First-principles data

According to PBEsol, the (0 0 1) face of Al₄Cu₇Ga [P1̄] (12.6 Å film) has a work function of 4.64 eV.